crystal & space group & theory & result \\
\hline
Al5Sb4P & Pna21 & r²SCAN+rVV10 & calculated VBM–CBM gap 1.47 eV \\
Ni3Cu & No. 194 & DFT-r2SCAN & density ρ 9.27 g/cc; ΔE vs. competing phases 67 meV/atom; cohesive energy 4.40 eV atom⁻¹; DOS(E_F) 0.76 per eV per atom \\
Ni3PdH & No. 221 & DFT-PBEsol & volume per atom 9.6 Å3/atom \\
Mn3Al & No. 139 & DFT-r2SCAN & net magnetization 0.51 μB per atom \\